Q: What does v2-sregTM give for the (001) surface of Ta5Nb2 (I4/mmm) (11.5 Å film)?
A: The density of states N(E) averaged over approximately EF ± 0.2 eV is 1.132 states/eV per atom.